DFT results

Ti7In2B12 in Fmm2, no. 42 by DFT (PBEsol) -> enthalpy of formation -0.97 eV atom⁻¹
La13Ir3O24 in R-3, no. 148 by hybrid DFT (HSE06) -> enthalpy of formation -3.01 eV atom⁻¹